Simulation summary

Q: What does PBEsol give for F4 Mg1 Mn1 (Cmmm, No. 65)?
A: The min. optical phonon freq. at Γ (imag. as negative) is 65.20 cm-1.